Calculated properties

LiRu₇N (Imm2, orthorhombic) | r²SCAN | bulk elastic modulus: 249 GPa
Mn₂HF₃ (C222, orthorhombic) | r2SCAN+U | net magnetic moment μ: 0.00 μ_B/atom